Within r2SCAN+rVV10, the etch step (*Ge)2(*SiH)SiH + H2O2(g) → (*Ge)2SiH(OH) + *SiH(OH) (H2O2 breaking the Si-Si dimer bond; Ge in place of two of the site's Si neighbours) on Si(100)-(2×1) passivated with one H per dimer atom (two per dimer) (surface unit cell of 1.18 nm²) (remark: not checked against measurements) is found to have an adsorption energy before reaction (negative if bound) of -0.26 eV and a reaction energy (from the separated reactants to the product, at the best site found) of -5.33 eV.
Within HSE06-D3(BJ)//r2SCAN+rVV10, the etch step (*O)2SiF2 + H2S(g) → (*O)SiF2(SH) + *OH (H2S breaking the Si-O back bond) on α-quartz SiO$_2$(0001) with a silanol number of 9.7 OH/nm² (all geminal) (1.44 nm² supercell) (remark: not checked against measurements) is found to have an adsorption energy before reaction (negative if bound) of -0.52 eV and a reaction energy (from the separated reactants to the product) of 0.39 eV.